Calculated properties

4H-SiC (space group P63mc), B on C's site next to interstitial F, 4H polytype, charge +1, spin 1/2, on the quasi-cubic site of C, about Cs symmetry, nucleus: C with 4 Si at 1.87 to 1.92 Å, 3.15 Å from the atom with the most spin, mean of 2 alike by PBEsol on HSE06 geometries → A$_{iso}$(¹³C) 1.33 MHz, b(¹³C) (where A∥ = a + 2b) 3.73 MHz, N↑ − N↓ in the atom's Voronoi cell 0.032 electrons
C (space group No. 227), substitutional O impurity, charge -1, spin 1/2, about Cs symmetry, nucleus: C with 4 C at 1.47 to 1.55 Å, 1.47 Å from the atom with the most spin, mean of 2 alike by DD-PBE0 on HSE06 geometries → A$_{iso}$(¹³C) -21.4 MHz, b(¹³C) (where A∥ = a + 2b) 0.97 MHz, N↑ − N↓ in the atom's Voronoi cell -0.004 electrons